Computed values

crystal; system; theory; Ta 5d contribution to the orbital from which the electron is removed in vertical ionisation [%]; Ta 6s contribution to the orbital from which the electron is removed in vertical ionisation [%]; contribution from outside the free atoms' occupied shells to the orbital emptied by vertical ionisation [%]; RMS radius of the vertically ionized orbital [angstrom]
gaseous Ta(O)H2; name: dihydridooxotantalum; ωB97M-V//ωB97X-D3(BJ); 72; 21; 6; 1.4